Simulation summary

According to HSE06-D3(BJ) on r2SCAN+rVV10 geometries, one N2 molecule on free-standing monolayer h-BN with a triangular 16-atom hole (ten B and six N) whose 12 rim atoms are replaced by O (the relaxed defect's two sides differ, and one is called the upper, in its physisorption well on the way in from above) has a computed gap between the filled and empty levels at Γ (in a periodic sheet of 112 atoms) of 6.05 eV.